We ran r2SCAN+rVV10 on monoclinic C11H20Cl2GeN2 (space group Cc) and found that its ⟨V_Bader⟩(N) is 10.6 Å³, its ⟨V_Bader⟩(H) is 6.5 Å³, its ⟨V_Bader⟩(Ge) is 23.3 Å³, its ⟨V_Bader⟩(C) is 9.2 Å³ and its ⟨V_Bader⟩(Cl) is 33.0 Å³.